First-principles data

Compound & Symmetry & Method & Result \\
\hline
ordered ZnSe$_{0.875}$S$_{0.125}$ & F$\bar{4}$3m & r2SCAN & rms displacement along one axis at 0 K (Zn) 0.048 Å; rms displacement along one axis at 0 K (Se) 0.042 Å; rms displacement along one axis at 0 K (S) 0.050 Å \\
Ca$_4$SbPO & I4mm & r2SCAN & refractive indices for light polarised (across c) 2.673; refractive indices for light polarised (along c) 2.598 \\
V$_3$W(PO$_4$)$_6$ & P1 & r2SCAN+U and HSE06 & electronic permittivity 3.60; ionic permittivity 9.87; refractive index 1.90; birefringence 0.061; reflectance below the gap 0.096; electronic polarisability 49.2 Å³ per formula unit \\
Fe$_3$Co$_4$ & I4/mmm & PBEsol & electron phonon coupling lambda (carriers by spin, minority) 0.44; transport electron phonon coupling (carriers by spin, minority) 0.50 \\